Computed values

compound & case & method & remark & ⁷¹Ga QCC (C_Q) [MHz] \\
\hline
InGaZnO$_4$ in the amorphous state & Ga atom (bonded to 4 O; 2.90 Å from the defect) at an O vacancy holding one H (charge -1; as H on metal; the missing O was bonded to 2 Ga and 1 Zn; nearest metals Ga at 1.9 Å, Zn at 2.5 Å, Ga at 2.9 Å, Ga at 3.1 Å and In at 3.6 Å) & HSE06 on r2SCAN geometries & such values missed their lab check; a learned potential made the glass; metals trap two of the electrons, and in HSE06 such forms are almost never as stable as charge +1; includes a lasting rearrangement of the glass & 14.6 \\